a Pt monomer on Ru(10-10) was studied in PBEsol, where its distance to the closest Ru atom at the energetically most favorable site equals 2.59 Å, its zad − z_top(clean) at the lowest-energy site equals 1.53 Å, its Bader charge at the most stable site equals -0.38 e and its unsigned Hirshfeld spin moment of the adatom in its ground-state adsorption site equals 0.00 μB.